{"formula": "Ca4AuZn", "sg": "P4/mmm", "xc": "DFT (r2SCAN)", "mean density of states in a window of roughly ±0.2 eV centred on E_F [states/eV per atom]": 0.834, "polarization-averaged intraband plasma energy [eV]": 4.343, "ħω_p,ab [eV]": 4.279, "c-axis Drude plasma frequency [eV]": 4.466, "ρ × λ (directional average) [10⁻¹⁶ Ω m²]": 15.76, "ρλ figure of merit for basal-plane transport [10⁻¹⁶ Ω m²]": 15.73}
{"formula": "La₃Sb₂Te", "sg": "P-3m1", "case": "at the lattice parameters of Y₃Sb₂Te", "xc": "hybrid DFT (HSE06)", "mean density of states in a window of roughly ±0.2 eV centred on E_F [states/eV per atom]": 0.270}
{"formula": "intermetallic CaAg₂La", "sg": "Fm-3m", "xc": "LDA (VWN)", "mean density of states in a window of roughly ±0.2 eV centred on E_F [states/eV per atom]": 0.751, "mean Fermi speed [10⁵ m/s]": 4.363}
{"formula": "intermetallic ZrAl₂Mn₃", "sg": "P4/mmm", "xc": "DFT (PBEsol)", "remark": "doubtful: it relaxed to a cell whose proportions differ from the given one's by over 8%", "mean density of states in a window of roughly ±0.2 eV centred on E_F [states/eV per atom]": 0.943, "spin polarization around the Fermi energy [%]": -68.76, "VRH shear modulus G [GPa]": 55.03, "E_VRH [GPa]": 146.0, "C11 [GPa]": 166.8, "C12 [GPa]": 131.4}
{"formula": "B2 CoZr", "sg": "Pm-3m", "xc": "DFT-LDA", "remark": "not the ground state", "mean density of states in a window of roughly ±0.2 eV centred on E_F [states/eV per atom]": 1.070, "mean Fermi speed [10⁵ m/s]": 4.261, "maximum local spin moment [Bohr magnetons]": 0.001}
{"formula": "intermetallic TiZr₂", "sg": "P6/mmm", "xc": "SOGGA", "mean density of states in a window of roughly ±0.2 eV centred on E_F [states/eV per atom]": 1.063, "mean Fermi speed [10⁵ m/s]": 2.868}
{"formula": "TiZrGe₂As₂", "sg": "P4mm", "xc": "OFR2", "mean density of states in a window of roughly ±0.2 eV centred on E_F [states/eV per atom]": 0.366}
{"formula": "Au₂Br₃Cl", "sg": "Pm", "case": "at a pressure of 4 GPa", "xc": "r²SCAN+rVV10", "remark": "doubtful", "mean density of states in a window of roughly ±0.2 eV centred on E_F [states/eV per atom]": 0.537}
{"formula": "In2NAs", "sg": "P-4m2", "case": "-0.8% biaxial strain in the (001) plane", "xc": "v2-sregTM", "mean density of states in a window of roughly ±0.2 eV centred on E_F [states/eV per atom]": 0.195, "mean Fermi speed [10⁵ m/s]": 2.891}
{"formula": "HfMoSi₂C₄", "sg": "P3m1", "case": "ε_biax = +1% in the (0001) plane", "xc": "HSE03", "remark": "doubtful: the average over energy may be far from the value at the Fermi level itself, and can even change the other way", "mean density of states in a window of roughly ±0.2 eV centred on E_F [states/eV per atom]": 0.275}
{"formula": "3R-NbSe2", "sg": "R3m", "case": "-0.5% uniaxial strain along [11-20]", "xc": "r²SCAN-L", "mean density of states in a window of roughly ±0.2 eV centred on E_F [states/eV per atom]": 0.971, "mean Fermi speed [10⁵ m/s]": 2.198}
{"formula": "BaPtZn2Sn", "sg": "I4mm", "xc": "HSEsol", "mean density of states in a window of roughly ±0.2 eV centred on E_F [states/eV per atom]": 0.380}
{"formula": "Sr3Tl2As4", "sg": "C2/m", "xc": "AM05", "mean density of states in a window of roughly ±0.2 eV centred on E_F [states/eV per atom]": 0.123}
{"formula": "intermetallic MnAu₂", "sg": "Immm", "case": "at the lattice parameters of MnPt₂", "experiment": "unstrained MnAu2 (CaC2 type, I4/mmm): ordered moment 3 μB (for Mn)", "xc": "PBEsol+SOC", "mean density of states in a window of roughly ±0.2 eV centred on E_F [states/eV per atom]": 0.466, "maximum local spin moment [Bohr magnetons]": 3.643, "largest absolute orbital contribution to an atom's magnetic moment [Bohr magnetons]": 0.018}
{"formula": "δ-AuSn", "sg": "P63/mmc", "case": "+1.2% biaxial strain in the (0001) plane", "xc": "DFT (PBEsol)", "mean density of states in a window of roughly ±0.2 eV centred on E_F [states/eV per atom]": 0.333, "mean Fermi speed [10⁵ m/s]": 11.44, "E_strained − E_unstrained [meV/atom]": 3.187, "avg. in-plane stress (+ = tension) [GPa]": 1.845}
{"formula": "SrCr2C2", "sg": "I4/mmm", "case": "+1% biaxial strain in the (001) plane", "xc": "WC", "mean density of states in a window of roughly ±0.2 eV centred on E_F [states/eV per atom]": 0.957, "maximum local spin moment [Bohr magnetons]": 0.000}
{"formula": "In5N4As", "sg": "I-4m2", "xc": "DFT-LDA", "mean density of states in a window of roughly ±0.2 eV centred on E_F [states/eV per atom]": 0.138}
{"formula": "Cu2ZnPbO4", "sg": "C2/m", "case": "on the lattice of Cu2ZnSnO4", "xc": "DFT (PBEsol)", "mean density of states in a window of roughly ±0.2 eV centred on E_F [states/eV per atom]": 0.323}
{"formula": "SrLa2Cu", "sg": "P4mm", "case": "on the lattice of SrLa2Ag", "xc": "SG4", "mean density of states in a window of roughly ±0.2 eV centred on E_F [states/eV per atom]": 1.192, "mean Fermi speed [10⁵ m/s]": 2.474}
{"formula": "vanadium tantalum phosphide VTaP₂", "sg": "P-3m1", "xc": "r²SCAN+SOC", "mean density of states in a window of roughly ±0.2 eV centred on E_F [states/eV per atom]": 0.476, "mean Fermi speed [10⁵ m/s]": 2.573}
{"formula": "intermetallic NbCuNi₆", "sg": "Cmmm", "xc": "BEEF-vdW", "mean density of states in a window of roughly ±0.2 eV centred on E_F [states/eV per atom]": 1.115}
{"formula": "LuNiSiN", "sg": "P4/nmm", "xc": "DFT (PBEsol)", "mean density of states in a window of roughly ±0.2 eV centred on E_F [states/eV per atom]": 0.301, "VRH shear modulus G [GPa]": 79.34, "E_VRH [GPa]": 206.0, "C11 [GPa]": 210.1, "C12 [GPa]": 142.7, "C13 [GPa]": 125.8}
{"formula": "intermetallic Ti₆ZnGa", "sg": "Pm-3", "xc": "DFT (r2SCAN)", "mean density of states in a window of roughly ±0.2 eV centred on E_F [states/eV per atom]": 0.746}
{"formula": "intermetallic RuNi₂Cu", "sg": "P-6m2", "case": "-2.25% [1-100] uniaxial strain, lateral dimensions fixed", "xc": "DFT-LDA", "mean density of states in a window of roughly ±0.2 eV centred on E_F [states/eV per atom]": 1.064, "mean Fermi speed [10⁵ m/s]": 3.221}